DFT results

With Boltzmann equation in r²SCAN+U, we obtain for La3Mo2O10 in P1 a κ$_C$/(κ$_P$ + κ$_C$) at room temperature (r2SCAN+U phonon BTE) of 16.84 % and a mean fractional linewidth ⟨Γ/ω⟩ at room temperature from the r2SCAN+U phonon Boltzmann equation of 2.97 %. Calculations on inverse spinel MgGa$_2$O$_4$ in Imma, no. 74 with Boltzmann equation in r²SCAN+U yield a κ$_C$/(κ$_P$ + κ$_C$) at room temperature (r2SCAN+U phonon BTE) of 1.47 %, a ratio of maximum to minimum directional lattice thermal conductivity at room temperature from the Boltzmann transport equation with r2SCAN+U of 1.11, a lowest directional κ$_L$ at room temperature (r2SCAN+U, phonon BTE) of 28.56 W/mK, a mean fractional linewidth ⟨Γ/ω⟩ at room temperature from the r2SCAN+U phonon Boltzmann equation of 1.06 %, a κ$_l$,avg (300 K, phonon BTE, r2SCAN+U) of 29.69 W/mK and a r2SCAN+U direction-averaged lattice thermal conductivity κ$_L$ for 50 nm grains at room temperature of 9.2 W/mK. When MgGa2O4 (spinel, Fd-3m) is measured, the thermal conductivity is 16.26 W/(m K) (single crystal, 298 K). Calculations on Ni3Mo2O8(TeO3) in C2/m with Boltzmann equation in r²SCAN+U yield a κ$_C$/(κ$_P$ + κ$_C$) at room temperature (r2SCAN+U phonon BTE) of 8.07 % and a mean phonon Γ/ω (r2SCAN+U, 300 K) of 1.7 %. With Boltzmann equation in r²SCAN+U, we obtain for SrZnCr(PO$_4$)$_2$ in P$\bar{1}$, no. 2 a κ$_C$/(κ$_P$ + κ$_C$) at room temperature (r2SCAN+U phonon BTE) of 21.03 % and a mean fractional linewidth ⟨Γ/ω⟩ at room temperature from the r2SCAN+U phonon Boltzmann equation of 3.03 %. With Boltzmann equation in r²SCAN+U, we obtain for CrUO$_4$ in Pbcn, no. 60 a κ$_C$/(κ$_P$ + κ$_C$) at room temperature (r2SCAN+U phonon BTE) of 2.46 % and a mean phonon Γ/ω (r2SCAN+U, 300 K) of 0.9 %. Calculations on Ba$_2$CrNbO$_6$ in P6$_3$/mmc, no. 194 with Boltzmann equation in r²SCAN+U yield a κ$_C$/(κ$_P$ + κ$_C$) at room temperature (r2SCAN+U phonon BTE) of 10.18 % and a mean fractional linewidth ⟨Γ/ω⟩ at room temperature from the r2SCAN+U phonon Boltzmann equation of 1.62 %. With Boltzmann equation in r²SCAN+U, we obtain for BiNiO(AsO4) in P-1 a κ$_C$/(κ$_P$ + κ$_C$) at room temperature (r2SCAN+U phonon BTE) of 4.91 % and a mean fractional linewidth ⟨Γ/ω⟩ at room temperature from the r2SCAN+U phonon Boltzmann equation of 1.92 %. Calculations on MgGaCrO$_4$ in P4$_1$22, no. 91 with Boltzmann equation in r²SCAN+U yield a κ$_C$/(κ$_P$ + κ$_C$) at room temperature (r2SCAN+U phonon BTE) of 1.12 % and a mean fractional linewidth ⟨Γ/ω⟩ at room temperature from the r2SCAN+U phonon Boltzmann equation of 0.50 %. Calculations on NiHfF6 in R-3 with Boltzmann equation in r²SCAN+U yield a κ$_C$/(κ$_P$ + κ$_C$) at room temperature (r2SCAN+U phonon BTE) of 7.65 % and a mean fractional linewidth ⟨Γ/ω⟩ at room temperature from the r2SCAN+U phonon Boltzmann equation of 3.27 %. Calculations on Ca3Mo2O7 in Cc with Boltzmann equation in r²SCAN+U+rVV10 yield a κ$_C$/(κ$_P$ + κ$_C$) at room temperature (r2SCAN+U phonon BTE) of 13.00 % and a mean fractional linewidth ⟨Γ/ω⟩ at room temperature from the r2SCAN+U phonon Boltzmann equation of 1.80 %. Calculations on Fe$_{13}$O$_{15}$ in P$\bar{1}$, no. 2 with Boltzmann equation in r²SCAN+U yield a κ$_C$/(κ$_P$ + κ$_C$) at room temperature (r2SCAN+U phonon BTE) of 20.06 % and a mean fractional linewidth ⟨Γ/ω⟩ at room temperature from the r2SCAN+U phonon Boltzmann equation of 3.35 %. With Boltzmann equation in r²SCAN+U, we obtain for NiV2O6 in C2/c a κ$_C$/(κ$_P$ + κ$_C$) at room temperature (r2SCAN+U phonon BTE) of 15.87 % and a mean fractional linewidth ⟨Γ/ω⟩ at room temperature from the r2SCAN+U phonon Boltzmann equation of 2.96 %. Calculations on Cu$_6$TiO$_8$ in I422, no. 97 with Boltzmann equation in r²SCAN+U yield a κ$_C$/(κ$_P$ + κ$_C$) at room temperature (r2SCAN+U phonon BTE) of 6.47 % and a mean phonon Γ/ω (r2SCAN+U, 300 K) of 2.4 %. With Boltzmann equation in r²SCAN+U+rVV10, we obtain for Na$_3$MoO$_4$ in Pmn2$_1$, no. 31 a κ$_C$/(κ$_P$ + κ$_C$) at room temperature (r2SCAN+U phonon BTE) of 14.00 % and a mean fractional linewidth ⟨Γ/ω⟩ at room temperature from the r2SCAN+U phonon Boltzmann equation of 3.90 %. Calculations on triclinic FeVO4 in P-1 with Boltzmann equation in r²SCAN+U yield a κ$_C$/(κ$_P$ + κ$_C$) at room temperature (r2SCAN+U phonon BTE) of 16.88 % and a mean fractional linewidth ⟨Γ/ω⟩ at room temperature from the r2SCAN+U phonon Boltzmann equation of 2.52 %. Calculations on BaW2O6 in C2/m with Boltzmann equation in r²SCAN+U yield a κ$_C$/(κ$_P$ + κ$_C$) at room temperature (r2SCAN+U phonon BTE) of 6.09 % and a mean phonon Γ/ω (r2SCAN+U, 300 K) of 2.3 %.